DFT results

## Mg3Zr4 [P6_3/m], neutral zirconium monovacancy (next to 3 Mg and 9 Zr), 28-atom cell, Zr-rich
PBEsol results
defect formation energy: 2.5 eV

## KZnP [P6_3/mmc], (11-20) face, 4.0 Å film
GAM results
electron affinity (EA): 1.6 eV

## Ag3GaBi3S8 [R-3m], neutral silver antisite on the sulfur site (6-fold site), 30-atom cell, from the pure elements
PET-MAD-S 1.6 (machine-learned potential) results
defect formation energy: 1.4 eV

## LaMn4Se8 [R-3m], neutral manganese monovacancy (site 2 of 2), 26-atom cell
PBEsol+DMFT results
largest screened d-shell local moment in the paramagnetic phase: 3.277 μ_B
largest unscreened (instantaneous) d-shell local moment: 3.506 μ_B

## RuRh2Pt [I-4m2]
HSE03 results
average DOS within approximately ±0.2 eV of the Fermi level: 0.970 states/eV per atom
⟨v_F⟩: 5.361 10⁵ m/s

## GaAlPSb [Pm], selenium on the phosphorus site (site 1 of 2), 1 in 8
MACE-MPA-0 (machine-learned potential) results
ΔE_sub: 0.0 eV

## Rh3Sn [P6_3/mmc], neutral rhodium antisite on the tin site, 24-atom cell
SCAN results
average DOS within approximately ±0.4 eV of the Fermi level: 0.964 states/eV per atom

## Ga2Al3 [R-3m], zinc on the aluminum site (next to 6 Al and 6 Ga), 1 in 21
HSE06 results
ΔE_sub: 0.1 eV

## Ta3MoSi2C6 [P3m1], boron on the carbon site (site 5 of 6), 1 in 24
PBEsol results
average DOS within approximately ±0.4 eV of the Fermi level: 0.384 states/eV per atom

## Sr2PdTeO6 [C2/m], Se substituting for Te, 25% Se
SCAN0 results
computed max. energy gap near E_F: 3.966 eV
computed energy separation between the highest filled and lowest empty states: 3.966 eV

## NbNi2Si2 [I4/mmm]
PET-OMat-S (machine-learned potential) results
lowest zone-centre optic mode frequency (negative when imaginary): 163.1 cm⁻¹

## V2SnO6 [P-31m], (11-20) face, 9.7 Å film
PBEsol results
net magnetization: 0.1 μB per atom